First-principles data

trigonal MgCdZn8Se10 (space group P3m1, No. 156) | DFT-PBEsol | ΔEf -0.69 eV/atom